bond scission of adsorbed BBB that gives B2* and B* on ruthenium (0001); optB88-vdW//rev-vdW-DF2 (remark: the same calculation in rev-vdW-DF2 missed its lab check); transition-state energy relative to the adsorbed reactant: 0.81 eV